Simulation summary

the elementary step CHCCHCHC* + * → CCHCHC* + CH* on Rh(111) was studied in optB88-vdW//rev-vdW-DF2 (remark: the same calculation in rev-vdW-DF2 missed its lab check), where its activation barrier from the adsorbed reactant equals 0.89 eV.

Within rev-vdW-DF2, the reaction Mo((CH3)3CN)2(N(CH3)2)2* → Mo((CH3)3CN)2(CH3NCH2)(N(CH3)2)* + H* on Mo(110) precovered with 3.4 N(CH3)2 per nm² (A = 1.75 nm²) (remark: this method missed its lab check on clean surfaces' barriers; the layer rearranges into a higher form than its reference, and a lower one may exist) is found to have an activation barrier from the adsorbed reactant of 1.00 eV and an energy of the transition state relative to the gas-phase reactant of 0.47 eV.